Simulation summary

r²SCAN+rVV10 run on Cs₂Tl₃InI₆ (C2/m) finished: shortest Tl–I bond length = 3.45 angstrom, shortest In–I bond length = 3.50 angstrom, shortest Cs–I bond length = 3.72 angstrom
r²SCAN + spin-orbit coupling run on C₁₁H₁₀N₂O₃ (P2₁/m) finished: magnitude of the valence-band spin splitting = 0.00 meV, spin-splitting parameter α of the valence band = 0.00 eV Å, spin-orbit-induced spin splitting in the conduction band = 0.00 meV, coefficient α of the linear-in-k spin splitting in the conduction band = 0.00 eV Å